Calculations on neutral $\mathrm{V_{Br}}$ (site 1 of 6) in triclinic RbAg$_{3}$Br$_{6}$ [P1] (pure-element reservoirs, 30-atom supercell) with PBEsol yield a defect formation enthalpy ΔH$_{f}$ of 1.13 eV.